Crystal, System, Theory, Total spin population on the Hf atoms [electrons], Total spin population on the O atoms [electrons], Total spin population on the Rh atoms [electrons]
m-HfO2, "Rh interstitial defect (Rh_{i}), q = +2, S = 1/2, approximately C_i symmetry", r²SCAN on HSE06 geometries, 0.00, 0.21, 0.79